Calculated properties

Compound; Space group; System; Functional; Gd isomer shift relative to the SmPd₃ source [mm/s]; Quadrupole coupling eQV_zz at the Gd site [mm/s]; Electric field gradient (EFG) Vzz at gadolinium nuclei [×10²¹ V/m²]; η of the EFG at Gd
Na₂GdIO₆; #14; 155Gd Mössbauer parameters; r2SCAN; 0.52; 1.99; 4.53; 0.95